With r2SCAN+rVV10, we obtain for cubic KMgF3 (100) deposited on cubic KZnF3 (100) a work of separation per unit area of 1.41 J m-2, a shortest distance across the interface of 1.96 Å and an interface dipole potential of 1.11 eV.
Calculations on tetragonal Sr4As2O (001) deposited on cubic GaAs (100) with r2SCAN+rVV10 yield a work of separation per unit area of 1.03 J m-2, a shortest distance across the interface of 2.43 Å and an interface dipole potential of -1.61 eV.
Calculations on Pm-3m LaMg(100) on P4mm BaTiO3(100) with r2SCAN+rVV10 (remark: this method failed a lab check: work of separation) yield a work of separation per unit area of 3.52 J m-2.
With r2SCAN+rVV10, we obtain for trigonal Nd2O2S (0001) deposited on tetragonal CuInSe2 (101) a work of separation per unit area of 0.570 J m-2, a shortest distance across the interface of 2.07 Å and an interface dipole potential of -1.07 eV.